Calculated properties

## 4H-silicon carbide, pair made of a substitutional Cl impurity at the C site and a C vacancy defect (Cl_C–Vac_C), h-site C next to h-site C, N↑ − N↓ equivalent to 0 μB with defect charge +1 and 1 μB with defect charge 0
r²SCAN results
remark: such values missed their lab check
spectral width of the emission at T = 0 K (h⁺ capture, initial q = 0): 0.47 eV

## monoclinic HfO2 (space group P21/c), Fe on Hf's site, net spin 4 μB at charge 0 and 5 μB at charge -1
HISS results
remark: the spin is unsure; such values missed their lab check
luminescence band width at 0 K for capture of an electron by the defect with charge 0: 0.62 eV

## alpha-alumina, O interstitial (Oᵢ), spin magnetic moments of 1 and 0 μB in charge states -1 and -2, respectively
HSE results
remark: one charge is never the lowest (negative U); such values missed their lab check
luminescence band width at 0 K for capture of an electron by the defect with charge -1: 0.88 eV
spectral width of the emission at T = 0 K (h⁺ capture, initial q = -2): 0.74 eV

## wurtzite GaN (space group P63mc), Cr on Ga's site, net spin 2 μB at charge +1 and 3 μB at charge 0
HISS results
remark: such values missed their lab check
luminescence band width at 0 K for capture of an electron by the defect with charge +1: 0.57 eV
spectral width of the emission at T = 0 K (h⁺ capture, initial q = 0): 0.52 eV